Calculated properties

## SnMg2SiN4 (C2), at 16 gigapascals
DFT (PBE) results
computed lowest direct bandgap: 2.668 eV

## rock-salt NaF, (111) in-plane biaxial strain of -0.75%
GW (G0W0 from PBE) results
computed lowest direct bandgap: 10.69 eV
experimental value: unstrained NaF (Fm-3m): band gap = 11.5 eV

## NaPO3 (R-3c)
GLLB-SC results
computed lowest direct bandgap: 7.351 eV

## Ge3Si3N8 (Imm2), uniaxially strained by -3% along [100]
HSE06@PBE results
computed lowest direct bandgap: 3.461 eV